Simulation summary

We ran B3LYP-D4/C-PCM on the first intermediate in the aqueous cleavage of the Si-H bond of Si(OSiH3)3-H (a cluster model of silicon's native oxide) by H2F3⁻ (3 further explicit waters, etchant at 1 mol/L, associative path; at this point: adduct) and found that its Si-H distance (bond to the leaving group) is 1.473 Å, its Si-F distance (new bond) is 1.780 Å and its angle between the new bond and the bond to the leaving group is 88 degrees. When gaseous SiH2(tBu)⁺ (singlet, cation of: (tert-butyl)dihydridosilicon) is calculated with ωB97X-D3(BJ), the Si-H distance (center to ligand) is 1.471 Å, the Si-C distance (center to ligand) is 1.808 Å, the C-Si-H angle is 121 degrees and the H-Si-H angle is 118 degrees. We ran B3LYP-D4/C-PCM on the first transition state in the aqueous oxidation of the Si-H bond of SiH(SiH3)2-H (a cluster model of silicon) by H2O2 (3 further explicit waters, etchant at 1 mol/L, multistep oxidation; at this point: Si-O forms and 2 H transfers) and found that its Si-H distance (bond to the leaving group) is 1.494 Å, its magnitude of the imaginary frequency is 407 cm-1, its Si-O distance (forming bond) is 2.040 Å and its angle between the forming bond and the bond to the leaving group is 85 degrees. When the first transition state in the aqueous cleavage of the Si-H bond of Si(OH)F2-H by water (3 further explicit waters, in pure water, associative path; at this point: Si-O forms) is calculated with B3LYP-D4/C-PCM, the Si-H distance (bond to the leaving group) is 1.460 Å, the magnitude of the imaginary frequency is 100 cm-1, the Si-O distance (forming bond) is 2.300 Å and the angle between the forming bond and the bond to the leaving group is 77 degrees.